At the PET-OMAD-S (machine-learned potential) level, InGaAlAs3 in Pmm2, no. 25 shows an E − E(Cm order, 71% unlike pairs) of -0.407 meV/atom. According to PBE, InGaAlP3 in Cm (Cm order with 57% unlike pairs) has an E − E(Cm order, 71% unlike pairs) of 10.43 meV/atom.